First-principles data

α-cristobalite SiO$_{2}$(101) slab with 4.9 single Si–OH groups per square nanometer of surface, reaction O-InEt2* + NH3 → O-InEt(NH2)* + C2H6 (co-reactant's ligand exchange; following O-H* + InEt3 → O-InEt2* + C2H6; the grafted In is bonded to one O and one OH of the surface), 1.63 nm² supercell by RPBE//r2SCAN+rVV10 (remark: r2SCAN+rVV10 missed its lab check on barriers; a lower path may exist) => energy barrier relative to the adsorbed reactants 1.40 eV, energy of the activated complex with the isolated reactants taken as zero 0.78 eV, reverse activation barrier E$_{a}$,r with respect to the adsorbed products 1.40 eV
otherwise hydrogen-terminated Ge(110) surface, reaction Ga(CH3)2* + H* → GaCH3* + CH4(g) (elimination from an adsorbed fragment; the group's CH3 leaves with the other site's H) at two bonded surface atoms (Ge-Ga(CH3)2 and Ge-H), 1.36 nm² surface cell by HSE06-D3(BJ)//r2SCAN+rVV10 (remark: not checked against measurements) => ΔE‡ 1.91 eV, E$_{b}$,rev referenced to the adsorbed products 1.45 eV
Si(111), with one H on each top Si atom, etch step (*Si)3Si(OCH3) + H2O(g) → (*Si)2Si(OCH3)(OH) + *SiH (H2O breaking the Si-Si back bond), 1.15 nm² cell by r2SCAN+rVV10 (remark: this method missed its lab check on barriers) => activation barrier relative to the adsorbed reactants 1.87 eV, transition-state energy minus the sum of the isolated reactant energies 1.59 eV, reverse activation barrier 1.67 eV